Calculated properties

Calculations on zirconium tribromide [P63/mcm, No. 193] with optB88-vdW (remark: doubtful) yield a density of states within about 0.4 eV of the Fermi level of 0.290 states/eV per atom.

With DFT (LDA), we obtain for a neutral C interstitial in ZrTa2C3 [Pmmm] (24-atom cell) a density of states within about 0.4 eV of the Fermi level of 0.281 states/eV per atom.

Calculations on a neutral platinum monovacancy in Cu3Au-type PbPt3 (32-atom host supercell) with DFT-PBEsol yield a density of states within about 0.4 eV of the Fermi level of 0.338 states/eV per atom.

Calculations on P substituting for S (site 2 of 4) in W3MoS4Te4 [Pm] (1 in 8) with DFT (LDA) yield a density of states within about 0.4 eV of the Fermi level of 0.281 states/eV per atom.